| formula | theory | hole barrier from the film into the substrate [eV] | electron barrier from the substrate into the film [eV] |
|---|---|---|---|
| InN(11$\bar{2}$0) [P6$_3$mc]/RbMnF$_3$(100) [Pm$\bar{3}$m] interface | r2SCAN+rVV10 with HSE06 band edges | 1.03 | -3.77 |